We ran PBEsol ΔSCF on r²SCAN+rVV10 geometries on a C atom (in C4H10Ga; bonded to 3 H and C; 1.4 Å above the adsorbate-free surface's top heavy atom) of the adsorbed product of the step O-H* + GaEt3 → O-GaEt2* + C2H6 on hydroxylated monoclinic HfO2(-111), with 2.3 terminal OH and 2.3 bridging OH per nm² (coverage 0.76 per nm²) (remark: its lab check passed, but had no case like this; the product may have lower forms) and found that its core-level C 1s binding energy (from the vacuum level of the adsorbate-free surface, calibrated to one measured line) is 289.72 eV.